compound & space group & case & method & remark & result \\
\hline
ZnSnBi2 & I-42d & +0.75% uniaxial strain along [001] & HSE06 hybrid DFT & - & DOS near E$_{F}$ (about ±0.2 eV) 0.024 states/eV per atom; energy relative to the unstrained structure 0.235 meV atom⁻¹; uniaxial stress (tension positive) 0.286 GPa \\
Au$_{2}$B & P6$_{3}$/mmc & - & HSE06 hybrid DFT & - & computed band gap 0.00 eV \\
AlFBrI & R3m & on the lattice of ScFBrI & BEEF-vdW & - & computed minimum direct band gap 1.205 eV \\
L21 MnCo$_{2}$Al & - & +1.2% biaxial strain in the (111) plane & DFT (PBEsol) & - & DOS near E$_{F}$ (about ±0.2 eV) 0.545 states/eV per atom; average v$_{F}$ 1.613 10⁵ m/s; degree of spin polarisation around E$_{F}$ 80.66 %; maximum local spin moment 2.615 μ_B; energy relative to the unstrained structure 4.821 meV atom⁻¹; half-trace of the in-plane stress tensor (compression negative) 5.614 GPa \\
Cs$_{2}$KIrBr$_{6}$ & Fm$\bar{3}$m & - & DFT (PBEsol) & - & average volume per atom 34.0 Å^3/atom \\
InGa$_{2}$NAs$_{2}$ & Imm2 & - & PET-MAD-S 1.6 (machine-learned potential) & - & formation enthalpy -0.20 eV per atom \\
InAl$_{5}$AsSb$_{5}$ & P3m1 & +1.5% biaxial strain in the (11-20) plane & DFT (PBEsol) & - & average volume per atom 29.6 Å^3/atom \\
Sr3Mn2O8 & R-3m & - & DFT (PBEsol) & - & single-crystal elastic constant C33 199.8 GPa; single-crystal elastic constant C44 36.69 GPa; highest Gamma-point phonon wavenumber of the calculated cell 863.0 1/cm; maximum local spin moment 1.439 μ_B; isotropic Poisson ratio (VRH) 0.315; aggregate compressional wave velocity V$_{P}$ 5.446 km s⁻¹ \\
Nb$_{3}$Pt$_{2}$ & I4/mmm & - & PET-OMat-S (machine-learned potential) & - & formation enthalpy -0.50 eV per atom \\
Ag2Ga2GeO6 & C2/m & - & r2SCAN meta-GGA & - & computed minimum direct band gap 1.491 eV \\
VTiSiC$_{3}$ & P3m1 & - & HISS & without LO-TO splitting & highest Γ-point phonon frequency 835 1/cm \\
SrMg$_{2}$As$_{2}$ & C2/m & - & r2SCAN meta-GGA & - & Debye temperature from elastic constants 364.6 K \\
Mg6GaAl & Amm2 & - & PET-OMAD-S (machine-learned potential) & - & average volume per atom 20.5 Å^3/atom \\
TiW$_{3}$CN$_{3}$ & Amm2 & - & MACE-MPA-0 (machine-learned potential) & - & lowest q = 0 optical phonon frequency ν$_{opt}$ (minus sign if imaginary) 123.0 1/cm \\
Pd9Al2In & Immm & - & DFT (PBEsol) & - & incompressibility 184 GPa \\
TiPdIrAu & I$\bar{4}$m2 & - & DFT (PBEsol) & - & formation enthalpy -0.48 eV per atom \\